Pt2B (P63/mmc), (10-11) surface, 9.8 Å film
functional: r2SCAN
computed bandgap energy: 0.00 eV

Ti₂Ge (10-10) surface (#189), film thickness 11.9 Å
functional: PBEsol
work function Φ: 4.02 eV

MgTiPtPd (#216), neutral Pt-on-Pd antisite, 32-site supercell
functional: HSE06
density of states within about 0.4 eV of the Fermi energy: 0.545 states/eV per atom

HfZr₆N₇ (#12), neutral Zr-site vacancy (site 1 of 3), 28-atom cell, μ_i = μ_i(pure element)
functional: HSE06
remark: doubtful: it includes the strain energy of another functional's geometry
formation enthalpy: 2.88 eV

Ta₃Ni₂ (#139)
functional: EAM (force field)
arithmetic mean of the Voigt and Reuss shear moduli: 32.18 GPa
isotropic Young's modulus in the Voigt–Reuss–Hill (VRH) scheme: 89.57 GPa
stiffness matrix element C11: 140.2 GPa
stiffness matrix element C12: 132.3 GPa
stiffness matrix element C13: 127.3 GPa
stiffness matrix element C33: 207.9 GPa

Ba₂Y₂Te₃SeH₂ (#69)
functional: SG4
hole effective mass (harmonic mean over directions): 0.274 m_0
mixing enthalpy with respect to P4/mmm BaYSe₂H and P4/mmm BaYTe₂H: 9.684 meV/atom

RuNiGaAl (#47), neutral Ru-on-Ni antisite, 32-site supercell
functional: r2SCAN+rVV10
density of states within about 0.4 eV of the Fermi energy: 0.239 states/eV per atom

AuAg₂In (#119), Sn dopant on an In site, 1/8 substitution
functional: r2SCAN
density of states within about 0.4 eV of the Fermi energy: 0.278 states/eV per atom

Sc₄IrCu₂In (#166)
functional: r2SCAN
lattice parameter a: 4.686 Å
lattice constant c: 23.04 Å
calculated density: 6.981 g/cm³
mean nearest-neighbor separation: 2.766 Å
smallest interatomic separation: 2.667 Å

Y₃AsS₂ (100) surface (#71), film thickness 5.9 Å
functional: HSE06
work function Φ: 2.76 eV

scandium iodide (#148), two-dimensional structure, 2 ML
functional: HSE06+D3
energy of cleavage: 0.13 J/m^2

PdPt₃Te₃Se₅ (#146)
functional: PBEsol+DMFT
largest persistent d-electron local moment in the paramagnet: 0.038 μ_B
largest instantaneous d-shell magnetic moment: 0.770 μ_B